Computed values

| formula | space group | method | elastic constant C11 [GPa] | elastic constant C12 [GPa] | elastic constant C13 [GPa] | elastic constant C33 [GPa] | elastic constant C44 [GPa] | elastic constant C14 [GPa] |
|---|---|---|---|---|---|---|---|---|
| Mg2SbSe | R-3m, #166 | r²SCAN | 73.2 | 62.3 | 29.8 | 128 | 37.9 | 8.9 |